DFT results

ZrIrCoZn (space group F-43m), (110) surface, 8.7 Å film by DFT-PBEsol -> electron work function 4.31 eV
triclinic silver(II) trifluoromethanesulfonate (space group #2), 2D sheet, thickness 1 layer by r2SCAN+D3(BJ) -> electron work function 7.07 eV
orthorhombic MoCoNi2Si5 (space group #44), (0 1 0) surface plane, slab thickness = 3.8 Å by DFT (LDA) -> electron work function 4.71 eV
monoclinic W5Mo (space group #12), (1 0 0) surface plane, slab thickness = 14.2 Å by DFT-r2SCAN -> electron work function 4.16 eV
tetragonal Y3Ru2Ni (space group #123), (1 0 1) surface plane, slab thickness = 9.6 Å by vdW-DF2 -> electron work function 2.90 eV
BaPd2Au4 (space group I4/mmm), (101) surface, 12.9 Å film by DFT-PBEsol -> electron work function 4.90 eV
monoclinic Pt2Pd4In (space group #12), (1 0 0) surface plane, slab thickness = 8.6 Å by WC -> electron work function 4.89 eV
tetragonal NiZrP2 (space group #129), (1 0 0) surface plane, slab thickness = 7.2 Å by AM05 -> electron work function 4.26 eV